Sn3TiSAsSe6 (Pm, monoclinic), middle impurity pair; HISS (remark: doubtful: it includes the strain energy of another functional's geometry); interaction energy of the pair (negative for attraction) -0.677 eV
chalcopyrite silver gallium selenide, Nb substitutional on Ga, 1 in every 8 substituted; r²SCAN; net spin moment of the cell 1.998 μB; largest spin moment on one atom 1.300 μB
Zn3Y, (001) surface slab, approximately 10 Å thick; r²SCAN; density of states within about 0.2 eV of the Fermi level 0.614 states/eV per atom
Hg3CdS2Te2 (R3m, rhombohedral), (11-20)-oriented surface, 10.9 Å thick; HSE06; electron affinity 4.46 eV